DFT results

Compound; Space group; observed; Functional; Formation energy [eV per atom]
cubic CoBe4Ga; F-43m; -; r2SCAN; -0.19
trigonal CdTe; P-3m1; CdTe (F-43m): formation enthalpy -0.479 eV/atom (single crystal, 298 K); r2SCAN+rVV10; -0.43